Calculated properties

CN₄Y₅(11-20) slab [#166], film thickness 6.9 Å
functional: hybrid DFT (HSE06)
remark: doubtful
calculated minimum vertical band gap: 0.480 eV

Ca2CdSb2 [Cmc21], (100) surface, 9.2 Å film
functional: hybrid DFT (HSE06)
calculated minimum vertical band gap: 1.111 eV